Computed values

We ran rev-vdW-DF2 on the reaction Ru(cyclo[CCHCHCHCHCH])(chd)* → Ru(chd)* + cyclo[CCHCHCHCHCH]* on Al-terminated RuAl(100) (chd: 1,3-cyclohexadiene) (remark: the saddle has no imaginary mode on a rigid slab) and found that its length of the breaking Ru-C bond in the transition state is 3.34 angstrom, its q_ads(TS), net Bader charge is -3.02 e and its zero-point energy contribution to the forward activation barrier is -0.09 eV.
We ran rev-vdW-DF2 on the elementary step Ru(CH3)Cl3* + * → RuCl3* + CH3* on Ru(0001) (remark: further bonds break past the saddle) and found that its length of the breaking Ru-C bond in the transition state is 2.79 angstrom, its imaginary frequency of the transition state (magnitude, rigid slab) is 123 cm^-1, its q_ads(TS), net Bader charge is -1.14 e and its zero-point energy contribution to the forward activation barrier is -0.07 eV.
When the reaction Ru(dmbd)(CO)* → Ru(dmbd)* + CO* on Ru/Si-terminated CsCl-type RuSi(110) (dmbd: 2,3-dimethylbutadiene) is calculated with rev-vdW-DF2, the length of the breaking Ru-C bond in the transition state is 2.58 angstrom, the imaginary frequency of the transition state (magnitude, rigid slab) is 110 cm^-1, the q_ads(TS), net Bader charge is -0.24 e and the zero-point energy contribution to the forward activation barrier is -0.02 eV.